Computed values

With r²SCAN+U, we obtain for MnCrCl4 (space group P2_12_12) a density of 3.02 g/cm³.

With r²SCAN, we obtain for EuScIr4 (space group F-43m) a density of 15.27 g/cm³, an energy above competing phases of 60 meV/atom, a cohesive energy of 6.44 eV/atom and a states at Fermi level of 1.17 per eV per atom.

With r²SCAN+rVV10, we obtain for CsCdBr3 (space group Imma) a density of 4.86 g/cm³, an energy above competing phases of 18 meV/atom and a cohesive energy of 2.79 eV/atom. In experiments on CsCdBr3 (hexagonal, P63/mmc), the density is 4.77 g/cm³.

With r²SCAN, we obtain for FeGa3O6 (space group Cm) a density of 5.59 g/cm³ and a cohesive energy of 4.91 eV/atom.

With r²SCAN+rVV10, we obtain for MnU2O6 (space group Immm) a density of 9.44 g/cm³, an energy above competing phases of 23 meV/atom and a cohesive energy of 6.80 eV/atom.

Calculations on FeNi2Pt (space group P4/mmm) with r²SCAN yield a density of 12.47 g/cm³, an energy above competing phases of -21 meV/atom, a cohesive energy of 5.16 eV/atom and a states at Fermi level of 0.55 per eV per atom.

With r²SCAN, we obtain for TiCrH4 (space group R-3m) (no spin) a density of 4.55 g/cm³, a cohesive energy of 3.10 eV/atom and a states at Fermi level of 0.54 per eV per atom.

With GGA-PBE, we obtain for Nb3B4 (space group Immm) a density of 7.27 g/cm³, a cohesive energy of 7.36 eV/atom and a states at Fermi level of 0.30 per eV per atom. In the lab, it shows a density of 7.3 g/cm³.

With r²SCAN, we obtain for Cs2BeF4 (space group Pnma) a density of 4.35 g/cm³, an energy above competing phases of -39 meV/atom and a cohesive energy of 4.53 eV/atom.

With r²SCAN, we obtain for Ho4OsZn3 (space group P4/mmm) a density of 10.22 g/cm³, an energy above competing phases of 0 meV/atom and a states at Fermi level of 0.48 per eV per atom.

With GGA-PBEsol, we obtain for PaBeGe (space group P6_3/mmc) a density of 10.00 g/cm³ and a states at Fermi level of 1.32 per eV per atom.

Calculations on ThPS (space group P4/nmm) with r²SCAN yield a density of 7.55 g/cm³, an energy above competing phases of 24 meV/atom, a cohesive energy of 5.86 eV/atom and a states at Fermi level of 0.31 per eV per atom.